DFT results

compound & case & theory & remark & saddle-point energy relative to the neutral dangling bond and H$_2$O at infinite separation [eV] \\
\hline
a Si dangling bond (backed by three Si) near the interface of HfO2 on Si(001) & 0.6 Å into the Si from interface 1, the upper (001) face of Si against HfO2, total charge 0, reaction: Si• + H2O → Si-OH + H & LC-ωPBE & one path at one site in one model; the released atom ends up bonded, not free; an end point may not be fully relaxed; more than one step, with one saddle converged; not checked against measurements & 1.48 \\